Calculated properties

CuPt-ordered InGaP2, (11-20) surface, slab thickness = 6.0 Å / r2SCAN meta-GGA / average nearest-neighbour interatomic distance 2.385 Å / separation of the film's two opposite outermost atomic planes 4.605 Å / minimum atomic pair distance r_min 2.317 Å
TaNbW2S5O3 in Cm / GGA-PBE / ΔEf -1.2 eV/atom
HfWCo in Fmmm / BLYP (remark: doubtful: it includes the strain energy of another functional's geometry) / ΔEf -0.1 eV/atom
In5GaSe6 in Cm / r2SCAN+D3(BJ) / hole effective mass (harmonic mean over directions) 0.230 mₑ